* bare Cu(111) versus amorphous SiO2 with 4.1 OH per nm², initial uptake of dichlorobis(cyclopentadienyl)hafnium after the inhibitor aniline (100 Pa; a full layer wherever it stays), precursor at 10 Pa: transition-state theory on rev-vdW-DF2//r²SCAN+rVV10 (no better than guessing on published processes) (remark: this method missed its lab check on sticking probabilities; first steps on ideal surfaces, not a film's selectivity; one patch of a glass that a learned potential made; the limits are for a further step that takes 1 s or no time; the reference surface relaxed to a lower form; the slab has a lower form; this approach missed its lab check on selectivity; uptake on Cu(111) may be too low; uptake on SiO2 may be too low) lower limit of log10 of the uptake rate on Cu(111) over that on SiO2 (150 °C) -6.3, lower limit of log10 of the uptake rate on Cu(111) over that on SiO2 (250 °C) -6.2, lower limit of log10 of the uptake rate on Cu(111) over that on SiO2 (350 °C) -4.9, upper limit of log10 of the uptake rate on Cu(111) over that on SiO2 (150 °C) 0.6, upper limit of log10 of the uptake rate on Cu(111) over that on SiO2 (250 °C) 0.8, upper limit of log10 of the uptake rate on Cu(111) over that on SiO2 (350 °C) 1.0